CaMgAu2 [P4/mmm] by PBEsol -> lowest optical phonon at the zone centre (negative if imaginary) 62.90 cm⁻¹
trigonal NaPbIrH6 [No. 156] by r2SCAN -> electron effective mass 0.65 electron masses
monoclinic Ta2VCrCo2 [No. 12] by PBEsol -> computed band gap 0.00 eV
CaRu2GeAs [I4mm] by HISS (remark: without LO-TO splitting) -> highest zone-center phonon 301 cm⁻¹